{"formula": "CsAlAs2Se5", "sg": "P1", "xc": "r²SCAN", "density [g/cm³]": 4.11, "energy above competing phases [meV/atom]": 20, "cohesive energy [eV/atom]": 3.20}
{"formula": "Ni3Ga2Ge", "sg": "P6/mmm", "xc": "r²SCAN", "density [g/cm³]": 7.75, "cohesive energy [eV/atom]": 4.24, "states at Fermi level [per eV per atom]": 0.533}
{"formula": "VIr2N", "sg": "R3m", "xc": "r²SCAN", "density [g/cm³]": 16.17, "cohesive energy [eV/atom]": 6.51, "states at Fermi level [per eV per atom]": 0.656}
{"formula": "Sr4Ca2Mn2TiGe3O18", "sg": "P-3", "xc": "r²SCAN", "density [g/cm³]": 5.54, "energy above competing phases [meV/atom]": 58, "cohesive energy [eV/atom]": 5.51}
{"formula": "Ba3Ca2Ge3", "sg": "Cmcm", "xc": "r²SCAN", "density [g/cm³]": 4.34, "energy above competing phases [meV/atom]": 95, "cohesive energy [eV/atom]": 3.36, "states at Fermi level [per eV per atom]": 0.03}
{"formula": "ZnGa2SnN4", "sg": "Pc", "xc": "r²SCAN", "density [g/cm³]": 6.37, "energy above competing phases [meV/atom]": 5, "cohesive energy [eV/atom]": 4.06}
{"formula": "RbAgTe", "sg": "P-1", "xc": "r2SCAN+rVV10", "density [g/cm³]": 5.04, "energy above competing phases [meV/atom]": 39, "cohesive energy [eV/atom]": 2.86}
{"formula": "K2Th2O5", "sg": "C2/m", "xc": "r²SCAN", "density [g/cm³]": 5.74, "energy above competing phases [meV/atom]": 108, "cohesive energy [eV/atom]": 6.25}
{"formula": "Ta3Ge2C2", "sg": "R-3m", "xc": "r²SCAN", "density [g/cm³]": 12.29, "cohesive energy [eV/atom]": 7.10, "states at Fermi level [per eV per atom]": 0.278}
{"formula": "Mn5As4", "sg": "Cmc2_1", "xc": "r²SCAN", "density [g/cm³]": 6.12, "energy above competing phases [meV/atom]": 22, "cohesive energy [eV/atom]": 3.48, "states at Fermi level [per eV per atom]": 0.35}
{"formula": "TlInP2", "sg": "I-42d", "xc": "r2SCAN+rVV10", "density [g/cm³]": 6.00, "energy above competing phases [meV/atom]": 110, "cohesive energy [eV/atom]": 3.11}
{"formula": "Hf2BBi2", "sg": "R-3m", "xc": "r²SCAN", "density [g/cm³]": 10.89, "energy above competing phases [meV/atom]": 15, "cohesive energy [eV/atom]": 5.16, "states at Fermi level [per eV per atom]": 0.27}